GGA-PBEsol predicts that the (101) surface of Ti3P (Pnma) has a surface energy per unit area of 2.31 J/m^2.
r²SCAN gives the Y₃Ni₂RuAl₃(303̄1) surface (P6̄2m) (no spin) a surface energy per unit area of 1.49 J/m^2.
r²SCAN gives the Hf₈Ga₄N(100) surface (P4/mmm) a surface energy per unit area of 1.72 J/m^2.
r²SCAN predicts that the (010) surface of Zr2Ta2GaB6 (Cmmm) has a surface energy per unit area of 1.41 J/m^2.
r²SCAN predicts that the Y₃CoNi₂Al₃(213̄1) surface (P6̄2m) (no spin) has a surface energy per unit area of 1.51 J/m^2.
r²SCAN predicts that the LaCuBeSi₂S₇(101̄1) surface (P3₁) (remark: may be polar) has a surface energy per unit area of 0.50 J/m^2.
r²SCAN gives the (310) surface of Zr3NbN (Pm-3m) a surface energy per unit area of 2.15 J/m^2.
r²SCAN predicts that the ZrTaB₄(101̄2) surface (P6/mmm) has a surface energy per unit area of 2.28 J/m^2.
r²SCAN predicts that the HoCoNi₂Be₂(111) surface (Cmmm) has a surface energy per unit area of 2.25 J/m^2.
r²SCAN gives the (21-30) surface of TaNiB (P-62m) (no spin) a surface energy per unit area of 3.28 J/m^2.
r²SCAN gives the Th₆In₂O(311) surface (Fm3̄m) a surface energy per unit area of 1.06 J/m^2.
r²SCAN predicts that the (111) surface of TaW3 (Fm-3m) has a surface energy per unit area of 3.81 J/m^2.
GGA-PBEsol gives the ordered IrGa₀.₅Al₀.₅(110) surface (P4/mmm) a surface energy per unit area of 1.58 J/m^2.
r²SCAN predicts that the Hf₃P(121) surface (I4̄) has a surface energy per unit area of 2.10 J/m^2.
r²SCAN predicts that the (1-10) surface of PbHg3CdZn4Sn3O16 (P1) has a surface energy per unit area of 0.95 J/m^2.
DFT-LDA gives the (010) surface of PaNi2OsBe2 (Cmmm) (no spin) a surface energy per unit area of 2.68 J/m^2.